DFT results

* O-deficient site (V_O) with 2 F added, close to the a-HfO2/a-SiO2 interface, 2.7 Å into the a-HfO2 from interface 1: TASK (remark: one site in one model; the glass itself may hold the carrier; includes a wider rearrangement of the stack; involves a charge at which the stack's own anions bond to each other; the same calculation in HSE06 missed its lab check) Fermi level above the amorphous HfO2 VBM at which charge states +2 and 0 have equal formation energy 0.22 eV
* oxygen vacancy (V_O) close to the interface between amorphous HfO2 and amorphous Al2O3, 5.5 Å into the a-HfO2 from interface 1: DFT-HSE06 (remark: one site in one model; a lower structure may be missing; this method missed its lab check) Fermi level above the amorphous HfO2 VBM at which charge states +2 and 0 have equal formation energy 4.40 eV